Computed values

1. Ge–Si bond cleavage in Ge(SiH3)(OH)2-SiH3 (a cluster model of SiGe) by HF in aqueous solution, no explicit water beyond the model, etchant concentration 1 mol·L⁻¹, direct mechanism, no adduct formed: ωB97M-V/SMD//B3LYP-D4 (remark: this method missed its lab check) electronic energy of the reactant complex relative to the separated reactants -38.2 kJ/mol, electronic energy of the transition state relative to the separated reactants (Ge-F forms, Ge-Si breaks and H transfer) 148.4 kJ/mol, electronic energy of the product complex relative to the separated reactants -78.1 kJ/mol